Computed values

According to r2SCAN meta-GGA, the coincidence interface of Si-terminated NiSi2(111) with Ti-terminated TiN(111) (matched at 7:12 surface cells, rotated by 10.9°, TiN strained by -2.8% and -2.8%) (remark: an idealized interface) has a shortest distance between nickel and nitrogen atoms on opposite sides of the interface of 3.99 angstrom, a shortest distance between nickel and titanium atoms on opposite sides of the interface of 2.99 angstrom, a shortest distance between silicon and nitrogen atoms on opposite sides of the interface of 3.36 angstrom and a shortest distance between silicon and titanium atoms on opposite sides of the interface of 2.43 angstrom.

According to r2SCAN+rVV10, AlCl3 adsorbed on a full inhibitor layer of butanethiol (bound by BuSH → C4H9S* + ½ H2; 5.7 per nm²) on Ru (0001), bare (1.57 nm² cell) (remark: not checked against measurements) has an E_ads of the molecule (negative = bound) of -0.51 eV.

At the ωB97M-V//ωB97X-D3(BJ) level, the gas-phase dissociative ionization e⁻ + Ta(SiMe3)Cl4 → TaCl4⁺ + SiMe3 + 2 e⁻ (remark: not checked against measurements) shows a thermodynamic energy threshold E_thr at 0 K of 9.35 eV.

At the HSE06 hybrid DFT level, a Si dangling bond (backed by three C) with added F near the interface of Al2O3 on 4H-SiC(0001) (0.9 Å into the 4H-SiC from interface 1, the Si face, (0001), of 4H-SiC against Al2O3) (remark: one site in one model; the site was built around H, so may be tight; a lower structure may be missing; not checked against measurements) shows a binding energy (positive if bound) relative to interstitial F 4.8 Å into the 4H-SiC (Fermi level at the VBM of 4H-SiC) of 4.95 eV.

At the rev-vdW-DF2 level, the band of the antisymmetric Mo-Cl stretch of Cl bonded to Mo (mixed with the skeletal bend at Mo bonded to four Cl and two O; skeletal bend at Si bonded to four O; 2 modes per cell) at the reacting site before the step O-H* + O-MoCl4* → (O)2MoCl3* + HCl (earlier: MoCl5 binds at O-H and loses Cl as HCl) on amorphous SiO2 with 4.1 OH per nm² (1.5 nm² cell) (remark: not checked against measurements; one small patch, and a learned potential made the glass; less sure, as it couples to atoms that were held) shows an absolute IR intensity A per cell (E-field perpendicular to the surface) of 6.1 km/mol.

According to optB86b-vdW, R-type 2L-MoSe2 in a sliding-induced stacking transition from AbA BcB to AbA CaC (under a vertical pressure of 2 GPa, sites lettered from the bottom, anions in capitals) (remark: not checked against measurements; sensitive to the choice of valence shells) has a sliding energy barrier of 30.17 meV per unit cell, an activation energy per unit area for layer sliding of 3.216 meV/Å² and a critical shear stress for interlayer sliding of 852 MPa.

According to ωB97M-V//PBE0-D3(BJ), the gas-phase reaction ZrCl3(OEt) → ZrCl3(OH) + C2H4 (remark: not checked against measurements) has a ΔH^‡(298 K), single step of 251.9 kJ/mol, a Gibbs free energy of activation at 298 K and 1 bar (one step) of 251 kJ/mol, a Gibbs free energy of activation at 500 K and 1 bar (one step) of 249 kJ/mol and a Gibbs free energy of activation at 700 K and 1 bar (one step) of 248 kJ/mol.

At the ωB97M-V without VV10//ωB97X-D3(BJ) level, gaseous SeEtF (name: ethylfluoroselenium) shows an electric dipole moment of 2.54 D.

At the rev-vdW-DF2 level, Mo(110) with adsorbed AlF3 (remark: this method missed its lab check) shows an Ead (negative = bound) of -1.94 eV and a formation energy referenced to solid Al and gas-phase HF and H2 of -5.66 eV.

According to PBE0-D3(BJ)/SMD//B3LYP-D4, the aqueous cleavage of the Si-N bond of Si(NHSiH3)2F-NHSiH3 (a cluster model of silicon nitride) by H3PO4 with H3O⁺ (3 further explicit waters, etchant at 1 mol/L, its parts already together, associative path) (remark: this method missed its lab check; ωB97M-V's Si-N barriers are far below those from measured etch rates) has a Δ‡G at 25 °C (greatest increase from the reactants or any preceding local minimum) of 22.0 kJ/mol and a decadic logarithm of the Eyring–Polanyi rate per bond in s⁻¹ at 25 °C with the pre-formed etchant complex at 1 mol dm⁻³ of 8.9.

At the HSE06 on r2SCAN geometries level, an O atom (bonded to 4 Ga; to 3 Ga without the defect; 2.63 Å from the defect) at an O vacancy holding one H (charge -1; as H on metal; the missing O was bonded to 3 Ga; nearest metals Ga at 1.6 Å, Ga at 1.6 Å, Ga at 2.1 Å, Ga at 3.3 Å and Ga at 3.4 Å) in amorphous-phase Ga2O3 (remark: such values missed their lab check; a learned potential made the glass; metals trap two of the electrons, and in HSE06 such forms are almost never as stable as charge +1) shows a ¹⁷O NMR quadrupolar coupling parameter C_Q of -3.27 MHz.

According to HSE06-D3(BJ)//r2SCAN+rVV10, the reaction Ga(acac)* + F* + Hacac(g) → Ga(acac)2* + HF(g) at the added Ga atom (originally bonded to 6 F) on (01-12) GaF3 with one additional GaF3 unit (2.01 nm² cell) (remark: not checked against measurements; a state may be metastable) has a reaction energy of ligand uptake of -0.97 eV.

According to r2SCAN meta-GGA, an In atom (neighbours O at 2.03, 2.05, 2.14, 2.16 and 2.62 Å; nearest metal Zn at 3.12 Å; 4.28 Å from the defect) at an O vacancy (charge +1; the missing O was bonded to 2 Ga and 1 Zn; nearest metals Ga at 1.9 Å, Zn at 2.6 Å, Ga at 2.9 Å, Zn at 3.1 Å and Zn at 3.2 Å) in amorphous In-Ga-Zn oxide (In:Ga:Zn = 1:1:2) (remark: a learned potential made the glass; this form is never the stable one in HSE06) has a s-like net spin within the atom's PAW radius of 0.002 electrons, a p-projected spin density integrated over the atomic PAW sphere of 0.001 electrons and an on-site d spin population (PAW sphere) of 0.000 electrons.

At the r2SCAN on rescaled PBEsol geometries level, a freestanding 0.78 nm (100) film of Pt [#225] (4 atomic layers, 300 K, current along [011]) (remark: not checked against measurements) shows a conductance per unit width in the ballistic limit (Fermi energy shifted by -0.2 eV) of 15.5 G₀/nm, a conductance per unit width in the ballistic limit (Fermi energy shifted by -0.1 eV) of 15.7 G₀/nm, a conductance per unit width in the ballistic limit (Fermi energy shifted by +0.1 eV) of 14.4 G₀/nm and a conductance per unit width in the ballistic limit (Fermi energy shifted by +0.2 eV) of 12.6 G₀/nm.

At the RPBE ΔSCF on r2SCAN+rVV10 geometries level, a C atom (bonded to 2 O and C) of intact adsorbed CF3COOH on bare (111)-oriented copper surface (coverage 1.14 per nm²) (remark: not checked against measurements) shows a C 1s core-level shift relative to C bonded to 2 O and one C in gas-phase CF3COOH after adding the work function of the adsorbate-free surface of -3.83 eV.

According to r2SCAN+rVV10, the reaction O-H* + HfCl4 → O-HfCl3* + HCl at a full inhibitor layer of (dimethylamino)trimethylsilane (bound by SiMe3(NMe2) + H* → SiC3H9* + C2H7N; 2.8 per nm²) on Cu2O(100) with 5.6 bridging OH/nm² (model of native copper oxide) (1.43 nm² cell) (remark: not checked against measurements; from a constrained structure, not a true saddle; the products lie above the transition state) has a saddle-point energy relative to the isolated reactants of 0.78 eV and a ΔE‡ shift of the TS level by the inhibitor (inhibited − uninhibited, best site on each) of 1.70 eV.

At the HSE06 hybrid DFT level, Mg on In's site in In3AlAs4 [P-43m] (an ordered alloy) (remark: not checked against measurements) shows a most positive stable charge state of 0.00 e and a lowest value of q among the stable charge states of -1 e.

At the RPBE-D3//r2SCAN+rVV10 level, BH3 adsorbed on the (0001) face of β-Si3N4 carrying 6.0 × 10¹⁴ cm⁻² NH2 and 6.0 × 10¹⁴ cm⁻² NH (coverage 0.67 per nm², intact) (remark: not checked against measurements; counts from the monomer, though the vapour can be largely dimers) shows an energy of adsorption, negative when adsorption is favorable of -1.72 eV.

According to r2SCAN-D4//ωB97X-D3(BJ), the gas-phase dissociation WF6(NMe3) → WF5(NMe3) + F (remark: not checked against measurements) has a dissociation energy at 0 K of 4.22 eV.

At the RPBE//r2SCAN+rVV10 level, aniline adsorbed on TiN(111), with a full layer of O in the places of the next N, and H on one O in three (0.93 nm² cell) (remark: not checked against measurements) shows an E_ads of the molecule (negative = bound) of -0.02 eV.

According to spin-polarized r2SCAN+rVV10 on geometries relaxed without spin, a shorted capacitor of wurtzite Al0.67Sc0.33N (0001) on Pt(111) and under Ti-ended TiN(111) (8 cation planes thick, ordered alloy with zigzag chains of the rarer cation, fcc Pt and rock-salt TiN strained to fit the film, abrupt single-domain model, polarized away from the top interface) (remark: the same calculation in HSE06 missed its lab check; the top electrode is strained by up to 5.6%) has an electron Schottky barrier height with polarization pointing away from the interface of 0.70 eV, an n-type SBH (polarization into the interface) of 2.25 eV, a hole Schottky barrier height with polarization pointing away from the interface of 2.72 eV and a Schottky barrier for holes ΦBp (P toward the contact) of 1.17 eV.

According to harmonic transition-state theory on r2SCAN+rVV10//rev-vdW-DF2, the surface dissociation step CH2C* + * → CHC* + H* on Al/Rh-terminated RhAl(110) (remark: the same calculation in rev-vdW-DF2 missed its lab check on barriers) has a log10(kf/s⁻¹) at 200 °C of 5.6, a log10(kf/s⁻¹) at 300 °C of 7.0, a log10(kf/s⁻¹) at 400 °C of 7.9 and a base-10 logarithm of the per-site reverse rate constant in s⁻¹ at 300 °C and unit coverages of 3.6.

At the optB88-vdW//rev-vdW-DF2 level, Mo(NH2)(HI)I adsorbed on Mo/N-terminated β-Mo2N(001) (remark: the same calculation in rev-vdW-DF2 missed its lab check; some starts fell apart, so it may be short-lived) shows an E_f (vs. Mo(s), HI(g), NH3(g), H2(g)) of -3.24 eV.

At the r2SCAN on r2SCAN+rVV10 geometries level, a surface Rh atom (bonded to H and 9 Rh, and to C of the adsorbate; 0.1 Å above the adsorbate-free surface's top heavy atom; one of 2 alike) beside intact adsorbed Ru(EtCp)2 on bare (111)-oriented rhodium surface (coverage 1.01 per nm²) (remark: partly dissociated, with a bond stretched by over 18%) shows an initial-state Bader charge of Rh (no core hole) of 0.01 e, a Bader charge on core-ionised Rh, counting the hole's positive charge of -0.10 e and a range (max − min) of Rh 3d5/2 shifts over like atoms in the initial-state approximation of 0.13 eV.